Calculated properties

At the GGA-PBEsol level, the band of the rock of CH3 bonded to C (the 3rd highest in wavenumber of 3 such; one mode per cell) at the reacting site after the step O-H* + Mo(NtBu)2(NMe2)2 → O-Mo(NtBu)2(NMe2)* + HNMe2 on α-cristobalite SiO2(101) with 4.9 single silanols per nm² (1.6 nm² cell) (remark: not checked against measurements; the product may have lower forms; less sure, as it couples to atoms that were held; rough, from few k-points) shows an integrated IR absorption intensity per cell, summed over both in-plane polarisations of 3.2 km/mol.
At the r2SCAN+rVV10 level, the band of the antisymmetric deformation of CH3 bonded to C (6 modes per cell) at the reacting site before the step O-SiH2(NHtBu)* + H2O → O-SiH2(OH)* + tBuNH2 (earlier: SiH2(NHtBu)2 binds at O-H and loses NHtBu as tBuNH2) on a-InGaZnO4 terminated by OH at an areal density of 6.9 nm⁻² (simulation cell of 1.2 nm²) (remark: not checked against measurements; one small patch, and a learned potential made the glass) shows an IR intensity per cell with the field normal to the surface of 11 km/mol.
According to GGA-PBEsol, the band of the As-H stretch of AsH2 bonded to Ge (the lower in wavenumber of 2 such; one mode per cell) at the reacting site after the step AsH3(g) → AsH2* + H* (at neighbouring atoms of two dimers in one row (bare Ge and bare Ge)) on clean 2×1-reconstructed Si(001) surface (simulation cell of 2.4 nm²) (remark: not checked against measurements; the product may have lower forms) has an IR intensity per cell with the field normal to the surface of 6.1 km/mol.
According to GGA-PBEsol, the band of the C-H stretch of CH2 bonded to C and Ga (mixed with the C-H stretch of CH3 bonded to C; the higher in wavenumber of 2 such; one mode per cell) at the reacting site after the step O-H* + GaEt3 → O-GaEt2* + C2H6 on hydroxylated monoclinic HfO2(-111), with 2.3 terminal OH and 2.3 bridging OH per nm² (1.3 nm² cell) (remark: not checked against measurements; the product may have lower forms) has an IR intensity per cell with the field normal to the surface of 0.6 km/mol.
At the GGA-PBEsol level, the band of the scissor of NH2 bonded to Si (2 modes per cell) at the reacting site after the step N-H* + Ru(EtCp)(dmpd) → N-Ru(EtCp)* + Hdmpd (dmpd = 2,4-dimethylpentadienyl) on β-phase Si3N4 (0001) surface with areal densities of 6.0 NH2/nm² and 6.0 NH/nm² (simulation cell of 1.5 nm²) (remark: not checked against measurements; the product may have lower forms) shows an IR intensity per cell with the field normal to the surface of 11 km/mol.
At the GGA-PBEsol level, the band of the Al-F stretch of F bonded to Al (the higher in wavenumber of 2 such; one mode per cell) on fluorinated α-Al2O3(1-102), with 8.2 terminal F and 8.2 bridging F per nm² (simulation cell of 1.2 nm²) (remark: not checked against measurements) shows an IR intensity per cell with the field normal to the surface of 530 km/mol.
According to rev-vdW-DF2, the band of the Hf-O stretch of O bonded to Hf and three Mg (mixed with the Mg-O stretch of O bonded to Hf and three Mg; one mode per cell) at the reacting site after the step O-H* + Hf(NMe2)4 → O-Hf(NMe2)3* + HNMe2 on hydroxylated MgO(111) surface (13.1 bridging OH/nm²) (simulation cell of 0.9 nm²) (remark: not checked against measurements; the product may have lower forms) has an IR intensity per cell with the field normal to the surface of 130 km/mol.
At the r2SCAN+rVV10 level, the band of the antisymmetric deformation of CH3 bonded to C (mixed with the scissor of CH2 bonded to C and N; antisymmetric deformation of CH3 bonded to N; 8 modes per cell) at the reacting site after the step Si-H* + Hf(NEtMe)4 → Si-Hf(NEtMe)3* + HNEtMe on Si0.5Ge0.5(100)-(2×1), with one H on each dimer atom (1.2 nm² cell) (remark: not checked against measurements; one random arrangement of the alloy; the product may have lower forms) shows an IR intensity per cell with the field normal to the surface of 10 km/mol.
According to GGA-PBEsol, the band of the symmetric Cu-N stretch of N bonded to two C and two Cu (mixed with the motion of the slab's own bonds; one mode per cell) at the reacting site after the step SiMe3(NMe2) → SiMe3* + NMe2* on Cu(110) (clean) (simulation cell of 1.1 nm²) (remark: not checked against measurements; the product may have lower forms) has an IR intensity per cell with the field normal to the surface of 0.3 km/mol.
According to rev-vdW-DF2, the band of the skeletal bend at Mo bonded to Cl, two O and S (one mode per cell) at the reacting site after the step S-H* + MoO2Cl2 → S-MoO2Cl* + HCl on 2×1-reconstructed (100) face of germanium with each row consisting of identically oriented SH–Ge–Ge–H dimers (simulation cell of 1.3 nm²) (remark: not checked against measurements; the product may have lower forms) has an IR intensity per cell with the field normal to the surface of 0.3 km/mol.
At the r2SCAN+rVV10 level, the band of the antisymmetric deformation of CH3 bonded to two Rh (the higher in wavenumber of 2 such; one mode per cell) at the reacting site after the step OMe* → O* + CH3* (earlier: OMe is adsorbed alone) on bare Rh(111) (1.0 nm² cell) (remark: not checked against measurements; the product may have lower forms) shows an IR intensity per cell with the field normal to the surface of 0.0 km/mol.
According to GGA-PBEsol, the band of the rock of CH3 bonded to Si (the 3rd highest in wavenumber of 3 such; one mode per cell) at the reacting site after the step O-H* + SiMe3(NMe2) → O-SiMe3* + HNMe2 on hydroxylated (0001)-oriented wurtzite ZnO surface with 5.6 × 10¹⁴ bridging OH/cm² (simulation cell of 1.1 nm²) (remark: not checked against measurements; the slab has an unscreened polarization field; the product may have lower forms; rough, from few k-points) has an integrated IR absorption intensity per cell, summed over both in-plane polarisations of 11 km/mol.
According to GGA-PBEsol, the band of the Si-Cl stretch of Cl bonded to Si (mixed with the Mo-Si stretch of Si bonded to three Cl and Mo; one mode per cell) at the reacting site after the step SiCl4 → SiCl3* + Cl* on Mo(110) (clean) (simulation cell of 1.1 nm²) (remark: not checked against measurements; the product may have lower forms) has an IR intensity per cell with the field normal to the surface of 81 km/mol.
At the rev-vdW-DF2 level, the band of the antisymmetric deformation of CH3 bonded to Ru and Si (the lower in wavenumber of 2 such; 2 modes per cell) at the reacting site before the step SiMe3* → SiMe2* + Me* (earlier: SiMe3(NMe2) dissociates at its bond to NMe2) on bare Ru(0001) (1.0 nm² cell) (remark: not checked against measurements) shows an IR intensity per cell with the field normal to the surface of 0.7 km/mol.
At the rev-vdW-DF2 level, the band of the scissor of NH2 bonded to Al and Hf (one mode per cell) at the reacting site before the step N-H* + N-Hf(NH2)3* → (N)2Hf(NH2)2* + NH3 (earlier: HfCl4 binds at N-H and loses Cl as HCl, then NH3 replaces the grafted group's Cl with NH2, releasing HCl (three times)) on AlN(10-10), with one NH2 on each top Al and one H on each top N (0.9 nm² cell) (remark: not checked against measurements) shows an IR intensity per cell with the field normal to the surface of 0.1 km/mol.
At the GGA-PBEsol level, the band of the wag of SH2 bonded to Zn (the lower in wavenumber of 2 such; one mode per cell) at the reacting site before the step S-H* + MoO2Cl2 → S-MoO2Cl* + HCl on mixed adlayer of H2S, SH and H on sphalerite-structure ZnS(110), formed by adsorbing one molecule per top-layer Zn and dissociating a third of the molecules (simulation cell of 1.2 nm²) (remark: not checked against measurements) shows an IR intensity per cell with the field normal to the surface of 2.4 km/mol.